- Mn substituting for Co at the Σ9 (221)[1-10] symmetric tilt grain boundary in fluorite CoSi2, 0.79 solute atoms per nm²: r2SCAN + Landauer transport (remark: this method missed its lab check on pure metals' clean boundaries; a lower, rearranged form isn't counted; what a magnetic solute adds depends strongly on the functional; the functionals differ on the solute's moment; may not be converged) specific resistance added to the clean boundary's -0.14 fΩ m², specific resistance 1.84 fΩ m², mean electron reflection probability 59.9 %, Landauer conductance per area 0.3257 ×10¹⁵ S/m²
- sinoite (Si₂N₂O), aluminum dopant on a silicon site adjacent to an oxygen-on-nitrogen antisite, charge +1, spin 1/2, about C1 symmetry, nucleus: O with 2 Si at 1.61 to 1.64 Å, 2.72 Å from the atom with the most spin: PBEsol on HSE06 geometries isotropic ¹⁷O hyperfine coupling a -1.85 MHz, axial ¹⁷O hyperfine coupling b (A∥ = a + 2b) -5.14 MHz, quadrupole coupling eQVzz/h of ¹⁷O -4.99 MHz, net spin on the atom (in its Voronoi cell) 0.030 electrons
- bare monoclinic ZrO2(001), etch step PF3(g) → F (on 2 Zr) + PF2 (on 1 O and 1 Zr), with the surface's Zr-O parted (PF3 breaking its P-F bond), 1.07 nm² cell: r2SCAN+rVV10 (remark: not checked against measurements; the surface is metastable, as it has a lower form) adsorption energy before reaction (negative if bound) -0.82 eV, reaction energy (from the separated reactants to the product) -3.16 eV
- SnSSe (S-Sn-Se from the bottom) on PtSe₂ bilayer in AbC BcA stacking, sites lettered from the bottom, anions in capitals, strained to a common lattice: LDA (remark: not checked against measurements) computed band gap 0.23 eV
- GeTe [No. 160], polar rhombohedral structure, in tension along [10-11], other stresses relaxed: r²SCAN stiffness of the softest long-wavelength acoustic wave (at 12.5% tensile strain) 1.2 GPa
- InP [No. 216], phosphorus recoil atom, bonded to 4 In, 144-atom cell at 0 K, kicked about 3° off [100], 52° from pointing at a bonded neighbour, on a line that passes 1.9 Å from the In atom 4.5 Å ahead, one trajectory after a recoil of 10.9 eV: r2SCAN molecular dynamics distance of the struck atom from its site (at 4.05 fs) 0.33 Å, distance of the struck atom from its site (at 5.45 fs) 0.44 Å, distance of the struck atom from its site (at 8.35 fs) 0.66 Å, distance of the struck atom from its site (at 11.44 fs) 0.89 Å, distance of the struck atom from its site (at 18.47 fs) 1.32 Å, distance of the struck atom from its site (at 26.84 fs) 1.76 Å
- rearranged form of amorphous SiO2 with free OH, after adsorbing 0.7 HF per nm², removal of one surface atom as H2O(g), 1.45 nm² cell: rev-vdW-DF2//r2SCAN+rVV10 (remark: not checked against measurements; a rebuilt layer, which a real surface needn't reach; an upper bound; one patch of a glass that a learned potential made) removal energy (at the easiest site found, with any ligands taken from the surface) 4.61 eV
- polar orthorhombic (Pca21) Hf0.5Zr0.5O2 with uncompensated vacancies on 1.56% of the O sites, clamped to the polar phase's (111) plane at -2% biaxial strain, in its own lowest orientation, one quasi-random Hf16Zr16O63 cell: HSE06 on r2SCAN+rVV10 geometries (remark: not checked against measurements) computed band gap (counting any defect levels) 2.37 eV